Simulation summary

HISS gives δ-Pd₂Al₃ (space group P3̄m1) a V/N of 15.8 Å^3/atom. MACE-MPA-0 (machine-learned potential) gives Ca₄AuGa (space group P4/mmm) a V/N of 30.3 Å^3/atom.